DFT results

HSE06 predicts that interstitial-type Si defect near the boundary of a SiO₂ layer on Si₃N₄ (2.4 Å into the amorphous Si3N4 from interface 1, bonded to 2 N + 1 O + 1 Si at charge +2, bonded to 2 N + 1 Si at charge -2) (remark: one site in one model; the glass itself may hold the carrier; includes a wider rearrangement of the stack; this method missed its lab check; includes rebonding) has an energy of the vertical +2 → +1 charge transition level measured from the valence band edge of amorphous Si₃N₄ of 2.52 eV, an E_rel (q: +2 → +1, after the vertical transition) of 1.70 eV, an energy of the vertical +1 → +2 charge transition level measured from the valence band edge of amorphous Si₃N₄ of -0.38 eV, an E_rel (q: +1 → +2, after the vertical transition) of 1.21 eV and a 1D configuration coordinate offset ΔQ, charge states +2/+1 of 6.4 amu^½ Å.